First-principles data

[r²SCAN] RbKHF [R3m, rhombohedral]: principal EFG component V_zz at the F site = -0.22 ×10²¹ V/m², fluorine electric field gradient (EFG) asymmetry parameter = 0.00
[r2SCAN+rVV10] NaTl2SbS4 [Pmn2_1, orthorhombic]: principal EFG component V_zz at the Na site = -0.48 ×10²¹ V/m², sodium electric field gradient (EFG) asymmetry parameter = 0.60, size of the Na NMR quadrupolar coupling C_Q = 1.21 MHz, highest zero-field quadrupole resonance frequency of the Na nuclei = 0.639 MHz, principal EFG component V_zz at the Tl site = -15.4 ×10²¹ V/m², thallium electric field gradient (EFG) asymmetry parameter = 0.74
[r2SCAN+rVV10] RbNbBr6 [F-43m, cubic]: principal EFG component V_zz at the Rb site = 0.00 ×10²¹ V/m², principal EFG component V_zz at the Nb site = 0.00 ×10²¹ V/m², principal EFG component V_zz at the Br site = 17.7 ×10²¹ V/m², bromine electric field gradient (EFG) asymmetry parameter = 0.34, size of the Br NMR quadrupolar coupling C_Q = 132 MHz, highest zero-field quadrupole resonance frequency of the Br nuclei = 67.4 MHz
[r²SCAN] SrCa6Mg2 [C2/m, monoclinic]: principal EFG component V_zz at the Sr site = -2.69 ×10²¹ V/m², strontium electric field gradient (EFG) asymmetry parameter = 0.59, size of the Sr NMR quadrupolar coupling C_Q = 19.8 MHz, highest zero-field quadrupole resonance frequency of the Sr nuclei = 3.21 MHz, principal EFG component V_zz at the Mg site = -0.07 ×10²¹ V/m², magnesium electric field gradient (EFG) asymmetry parameter = 0.94
[r2SCAN+rVV10] Y8ZnGe3Te4 [R-3m, rhombohedral]: principal EFG component V_zz at the Zn site = -1.77 ×10²¹ V/m², zinc electric field gradient (EFG) asymmetry parameter = 0.07, size of the Zn NMR quadrupolar coupling C_Q = 5.21 MHz, highest zero-field quadrupole resonance frequency of the Zn nuclei = 1.56 MHz, principal EFG component V_zz at the Ge site = 2.75 ×10²¹ V/m², germanium electric field gradient (EFG) asymmetry parameter = 0.81
[r2SCAN+rVV10] ZnScInTe3 [Cmcm]: principal EFG component V_zz at the Zn site = 1.53 ×10²¹ V/m², zinc electric field gradient (EFG) asymmetry parameter = 0.97, size of the Zn NMR quadrupolar coupling C_Q = 4.50 MHz, highest zero-field quadrupole resonance frequency of the Zn nuclei = 1.20 MHz, principal EFG component V_zz at the Sc site = 1.62 ×10²¹ V/m², scandium electric field gradient (EFG) asymmetry parameter = 0.52
[r2SCAN+rVV10] ordered Sr3As1.5P0.5 [P2_1/c, monoclinic]: principal EFG component V_zz at the P site = 2.53 ×10²¹ V/m², phosphorus electric field gradient (EFG) asymmetry parameter = 0.61
[r²SCAN] Ru3RhAl4 [I4/mmm, tetragonal]: principal EFG component V_zz at the Rh site = 1.05 ×10²¹ V/m², rhodium electric field gradient (EFG) asymmetry parameter = 0.00, principal EFG component V_zz at the Al site = -0.29 ×10²¹ V/m², aluminum electric field gradient (EFG) asymmetry parameter = 0.96, size of the Al NMR quadrupolar coupling C_Q = 1.03 MHz, highest zero-field quadrupole resonance frequency of the Al nuclei = 0.274 MHz
[r²SCAN] LaIrGa4 [Cmcm, orthorhombic]: principal EFG component V_zz at the La site = 7.84 ×10²¹ V/m², lanthanum electric field gradient (EFG) asymmetry parameter = 0.18, size of the La NMR quadrupolar coupling C_Q = 39.1 MHz, highest zero-field quadrupole resonance frequency of the La nuclei = 8.35 MHz
[r²SCAN] CaYNi4 [F-43m]: principal EFG component V_zz at the Ca site = 0.00 ×10²¹ V/m², principal EFG component V_zz at the Y site = 0.00 ×10²¹ V/m², principal EFG component V_zz at the Ni site = -2.72 ×10²¹ V/m², nickel electric field gradient (EFG) asymmetry parameter = 0.00, size of the Ni NMR quadrupolar coupling C_Q = 10.7 MHz, highest zero-field quadrupole resonance frequency of the Ni nuclei = 5.33 MHz
[r2SCAN+rVV10] CaAcInBr6 [P-31c, trigonal]: principal EFG component V_zz at the Ca site = 0.051 ×10²¹ V/m², calcium electric field gradient (EFG) asymmetry parameter = 0.00, size of the Ca NMR quadrupolar coupling C_Q = 0.050 MHz, highest zero-field quadrupole resonance frequency of the Ca nuclei = 0.011 MHz, principal EFG component V_zz at the In site = 0.92 ×10²¹ V/m², indium electric field gradient (EFG) asymmetry parameter = 0.00
[r2SCAN+rVV10] Ca3SnBr8 [R-3m, rhombohedral]: principal EFG component V_zz at the Sn site = 1.37 ×10²¹ V/m², tin electric field gradient (EFG) asymmetry parameter = 0.00